[HSE06] wurtzite AlN, O_N-Si_Al associate, charge +1, spin 1/2, about Cs symmetry, nucleus: Al with 1 O at 1.82 Å and 3 N at 1.86 to 1.89 Å, 3.35 Å from the atom with the most spin, mean of 2 alike (remark: this charge is never the stable one; the isotropic part lacks core polarization): ²⁷Al principal hyperfine constant Aii (smallest in magnitude) = -2.59 MHz, aluminum-27 A-tensor principal value ranked second by magnitude = -4.96 MHz, ²⁷Al principal hyperfine constant Aii (largest in magnitude) = -5.48 MHz
[HSE06] theta-Al2O3, V_O-V_O associate, charge +1, spin 1/2, on the O site with 3 Al at a mean 1.83 Å and the O site with 3 Al at a mean 1.79 Å, about C1 symmetry, nucleus: Al with 5 O at 1.84 to 1.98 Å, 3.32 Å from the atom with the most spin (remark: this charge is never the stable one; the isotropic part lacks core polarization): ²⁷Al principal hyperfine constant Aii (smallest in magnitude) = 69.2 MHz, aluminum-27 A-tensor principal value ranked second by magnitude = 69.4 MHz, ²⁷Al principal hyperfine constant Aii (largest in magnitude) = 92.0 MHz